Bi2Sb2Se3Te3 in Cm, sheet, 1 layer; LDA (remark: doubtful); electron affinity: 4.87 eV
CrOBr, atomically thin sheet; rev-vdW-DF2; electron affinity: 4.85 eV